Computed values

formula & system & method & remark & result \\
\hline
bilayer of GaSe-type GaInS2 (S-In-Ga-S from the bottom) on GaSe in AbbA BccB stacking & stacking listed bottom to top, anions in uppercase, layers strained to a common in-plane lattice constant & HSE06 on r2SCAN+rVV10 geometries & not checked against measurements & calculated energy band gap 1.97 eV \\
wz-AlN with Si and compensating vacancies on 6.25% and 2.08% of the cation lattice sites, respectively & (0001)-oriented film at -1% epitaxial strain, biaxial, one Al44Si3N48 special quasirandom structure, uniform switching through the hexagonal layered (h-BN-type) phase & HSE06 on r2SCAN+rVV10 geometries & - & calculated energy band gap (at the transition state) 4.67 eV \\
bilayer of WSiGeN4 (N-Si-N-W-N-Ge-N from the bottom) on WSi2N4 in AbBcBbA BcCaCcB stacking & stacking listed bottom to top, anions in uppercase, layers strained to a common in-plane lattice constant & rev-vdW-DF2 & not checked against measurements & calculated energy band gap 1.70 eV \\
wurtzite AlN with Li on 12.5% of the cation sites and Ta on 12.5% of the cation sites & stress-free, one quasi-random Al36Li6Ta6N48 cell, uniform polarization reversal through the layered hexagonal structure & HSE06 on r2SCAN+rVV10 geometries & - & calculated energy band gap (at the transition state) 1.30 eV \\
P21/c ZrO2 with 3.12% of the cations replaced by Zn and 3.12% by Mo & zero stress, one Zr30ZnMoO64 special quasirandom structure (SQS) & HSE06 on r2SCAN+rVV10 geometries & not checked against measurements & calculated energy band gap (counting any defect levels) 3.02 eV \\
parallel bilayer of Bi2Se3 in AbCaB AbCaB stacking & site order: bottom to top, uppercase = anion & HSE06 on r2SCAN+rVV10 geometries & not checked against measurements & calculated energy band gap 1.15 eV \\
perovskite KNbO3 & (110) film at -2% biaxial strain, space group Amm2 & DD-PBE0 on r2SCAN+rVV10 geometries & not checked against measurements & calculated energy band gap 3.45 eV \\
layered hexagonal (held flat) AlN with Mg on 25% of the cation sites and Zr on 25% of the cation sites, with the dopants filling adjacent basal planes in turn & fully relaxed Al24Mg12Zr12N48 supercell & DFT (LDA) & the same calculation in HSE06 missed its lab check & calculated energy band gap (counting any defect levels) 1.69 eV \\